Calculated properties

Formula, Symmetry, System, Method, Remark, Result
Cd2Hg2ZnSe5, Cm, (001) plane strained biaxially by +0.75%, GGA-PBEsol, without LO-TO splitting, top zone-centre optical mode 206 cm^-1
TaNb2MoP4, P3m1, -, r²SCAN, -, crystallographic density Dx 7.838 g/cm^3; average distance from each atom to its closest neighbor 2.509 angstrom; cell parameter a 3.305 angstrom; c-axis length 13.14 angstrom; mean Nb-site bond distance (CN = 6) 2.535 angstrom
Ag2CdGeSeTe3, Cm, uniaxially strained by -1% along [100], r²SCAN, -, min. optical phonon freq. at Γ (imag. as negative) 27.43 cm^-1
BeZn4SeTe4, R3m, -, HSE, -, calculated Eg 1.84 eV
SrB2C2, I4/mcm, -, r²SCAN, -, crystallographic density Dx 3.722 g/cm^3; average distance from each atom to its closest neighbor 1.810 angstrom; cell parameter a 5.399 angstrom; c-axis length 8.158 angstrom; mean Sr-site bond distance (CN = 16) 2.899 angstrom
Li3LaAs2, P-3m1, -, GGA-PBEsol, without LO-TO splitting, top zone-centre optical mode 419 cm^-1
LaScO2, R-3m, -, SevenNet-l3i5 (machine-learned potential), -, stiffness matrix element C44 27.24 GPa; ν (Hill average) 0.357; longitudinal sound speed in the polycrystalline material 5.904 km s⁻¹; transverse acoustic velocity vT in polycrystalline form 2.783 km s⁻¹; Debye temperature ΘD from the average sound velocity 344.7 K
TlInPd2F6, Fm-3m, -, GGA-PBEsol, -, volume 15.4 A^3/atom